First-principles data

We ran rVV10 on Rb2Ca2H4ClF (space group No. 139) and found that its min. optical phonon freq. at Γ (imag. as negative) is -116.8 cm-1.